## gaseous [Y(SH)3]2
PBE0-D3(BJ) results
shortest Y-S bond in the coordination sphere of the central atom: 2.556 Å
longest yttrium-sulfur distance from centre to ligand: 2.784 Å
intrinsic atomic orbital (IAO) charge of the central Y atom: 1.05 e
Bader charge of the central Y atom: 2.01 e
M–M distance, where M is the central atom: 3.163 Å